Calculated properties

Calculations on CdCrO3 (space group Pnma) with r2SCAN+U yield a density of 6.80 g/cm³ and an energy relative to competing phases of 107 meV/atom.
Calculations on tetragonal Rb2CdF4 (space group I4/mmm) with r2SCAN+rVV10 yield a density of 4.50 g/cm³, an energy relative to competing phases of 1 meV/atom and an atomisation energy per atom of 3.73 eV atom⁻¹.
Calculations on tetragonal Tl2MgSnSe4 (space group P42/mcm) with r2SCAN+rVV10 yield a density of 6.38 g/cm³, an energy relative to competing phases of 41 meV/atom and an atomisation energy per atom of 3.29 eV atom⁻¹.
Calculations on ice XI (water) with PBE yield a density of 0.97 g/cm³ and an atomisation energy per atom of 3.60 eV atom⁻¹. In the lab, it shows a density of 0.92 g/cm³ (ice XI (orthorhombic)). In the lab, H2O (ice, P63/mmc) shows a cohesive energy of 977.22 kJ/mol (270 K, enthalpy of atomisation from thermochemical data).
With r2SCAN, we obtain for rhombohedral Co5Se4 (space group R3m) a density of 5.89 g/cm³, an atomisation energy per atom of 3.86 eV atom⁻¹ and an electronic DOS g(E_F) of 0.418 per eV per atom.
Calculations on chalcopyrite zinc silicon arsenide (space group I-42d) with r2SCAN yield a density of 4.71 g/cm³, an energy relative to competing phases of -106 meV/atom and an atomisation energy per atom of 3.25 eV atom⁻¹. When ZnSiAs2 (I-42d) is measured, the density is 4.7 g/cm³ (chalcopyrite).
With r2SCAN+rVV10, we obtain for monoclinic nickel thiocyanate (space group C2/m) a density of 2.65 g/cm³, an energy relative to competing phases of 313 meV/atom and an atomisation energy per atom of 5.05 eV atom⁻¹.
Calculations on orthorhombic MnCrTe2I (space group Pnma) with r2SCAN+rVV10 yield a density of 5.80 g/cm³ and an atomisation energy per atom of 3.25 eV atom⁻¹.
With r2SCAN, we obtain for rhombohedral Cs2(AsF6)F (space group R-3) a density of 3.94 g/cm³, an energy relative to competing phases of 77 meV/atom and an atomisation energy per atom of 3.67 eV atom⁻¹.
Calculations on orthorhombic AlSiP3 (space group Pnma) with r2SCAN yield a density of 2.65 g/cm³, an energy relative to competing phases of 76 meV/atom and an atomisation energy per atom of 4.00 eV atom⁻¹.
With r2SCAN, we obtain for triclinic Ca4Fe4O11 (space group P1) a density of 4.29 g/cm³, an atomisation energy per atom of 5.37 eV atom⁻¹ and an electronic DOS g(E_F) of 0.032 per eV per atom.
Calculations on monoclinic palladium(II) bromide (space group C2/m) with r2SCAN+rVV10 yield a density of 5.50 g/cm³, an energy relative to competing phases of 34 meV/atom and an atomisation energy per atom of 2.84 eV atom⁻¹. Experimentally, PdBr2 (P21/c) has a cohesive energy of 2.47 eV per atom (heats of formation). Experimentally, PdBr2 (monoclinic P2_1/c, P21/c) has a density of 5.35 g/cm³ (pyknometry).
Calculations on monoclinic Li3Zn2VN4 (space group C2) with PBEsol yield a density of 4.31 g/cm³.
Calculations on TaWB8 (space group R3m) with r2SCAN yield a density of 9.10 g/cm³, an atomisation energy per atom of 6.75 eV atom⁻¹ and an electronic DOS g(E_F) of 0.13 per eV per atom.
Calculations on rhombohedral Ac2TeI2 (space group R-3m) with PBE yield a density of 6.04 g/cm³, an energy relative to competing phases of -5 meV/atom, an atomisation energy per atom of 3.93 eV atom⁻¹ and an electronic DOS g(E_F) of 0.43 per eV per atom.
With r2SCAN+rVV10, we obtain for Cs4CaCdSe4 (space group I-4) a density of 4.42 g/cm³, an energy relative to competing phases of 106 meV/atom and an atomisation energy per atom of 3.13 eV atom⁻¹.